Simulation summary

KLaAu4O8 [I-4] | DFT-PBEsol | lattice constant a 6.210 Å | lattice constant c 10.17 Å | density 9.262 g/cm³ | mean distance to the nearest neighbour 2.089 Å | shortest distance from O to its first shell of neighbours 2.001 Å | longest distance from O to its first shell of neighbours 2.011 Å
rock-salt GeS [Fm-3m] | DFT-r2SCAN | lattice constant a 5.389 Å | density 4.444 g/cm³ | mean distance to the nearest neighbour 2.694 Å | shortest distance from S to its first shell of neighbours 2.694 Å | longest distance from S to its first shell of neighbours 2.694 Å; vs experiment: GeS (amorphous): density = 3.31 g/cm³ (red-brown form, specific gravity)
AuInSeTe [P3m1], pressure: 6 GPa | DFT-PBE | lattice constant a 4.335 Å | lattice constant c 6.959 Å | density 7.601 g/cm³ | mean distance to the nearest neighbour 2.601 Å | shortest distance from Te to its first shell of neighbours 2.830 Å | longest distance from Te to its first shell of neighbours 2.867 Å
sulvanite Cu3VS4 | DFT-PBE | lattice constant a 5.433 Å | density 3.830 g/cm³ | mean distance to the nearest neighbour 2.252 Å; vs experiment: a = 5.38 Å (H2_4, diffraction), density = 3.86 g/cm³ (sulvanite)
Pt3PdSi2 [Amm2], +1% isotropic strain within the (010) plane | DFT-PBEsol | lattice constant a 7.239 Å | lattice constant b 11.00 Å | lattice constant c 6.495 Å | density 14.41 g/cm³ | mean distance to the nearest neighbour 2.426 Å | shortest distance from Pd to its first shell of neighbours 2.510 Å
MnFeTe2 [P-3m1], +1% isotropic strain within the (0001) plane | DFT-PBEsol | lattice constant a 4.111 Å | lattice constant c 5.173 Å | density 8.028 g/cm³ | mean distance to the nearest neighbour 2.616 Å | shortest distance from Mn to its first shell of neighbours 2.586 Å | longest distance from Mn to its first shell of neighbours 2.765 Å
HfZr5N6 [P-6m2] | DFT-PBEsol | lattice constant a 3.156 Å | lattice constant c 16.30 Å | density 8.489 g/cm³ | mean distance to the nearest neighbour 2.269 Å | shortest distance from Zr to its first shell of neighbours 2.272 Å | longest distance from Zr to its first shell of neighbours 2.283 Å
Si8Ge3C3Sn2 [P3m1], -1% [0001] uniaxial strain | DFT-PBE | lattice constant a 3.731 Å | lattice constant c 24.88 Å | density 3.964 g/cm³ | mean distance to the nearest neighbour 2.198 Å | shortest distance from C to its first shell of neighbours 1.884 Å | longest distance from C to its first shell of neighbours 2.215 Å
LaGdO2S [P3m1] | DFT-PBE | lattice constant a 3.971 Å | lattice constant c 6.816 Å | density 6.425 g/cm³ | mean distance to the nearest neighbour 2.466 Å
cubic LaAlO3 [Pm-3m], at 3 GPa | DFT (LDA) | lattice constant a 3.728 Å | density 6.854 g/cm³ | mean distance to the nearest neighbour 2.019 Å | shortest distance from La to its first shell of neighbours 2.636 Å | longest distance from La to its first shell of neighbours 2.636 Å | change in volume -1.298 %; vs experiment: LaAlO3 (cubic, Pm-3m) at ambient pressure: a = 3.792 Å (cubic cell); LaAlO3 (rhombohedral perovskite, R-3c) at ambient pressure: density = 6.51 g/cm³
IrAl2 [P4/mmm] | DFT-PBEsol | lattice constant a 4.258 Å | lattice constant c 2.796 Å | density 8.062 g/cm³ | mean distance to the nearest neighbour 2.547 Å | shortest distance from Al to its first shell of neighbours 2.547 Å | longest distance from Al to its first shell of neighbours 3.011 Å
CuHg3S4 [Pmm2] | DFT-PBEsol | lattice constant a 3.977 Å | lattice constant b 8.076 Å | lattice constant c 5.693 Å | density 7.206 g/cm³ | mean distance to the nearest neighbour 2.393 Å | shortest distance from S to its first shell of neighbours 2.259 Å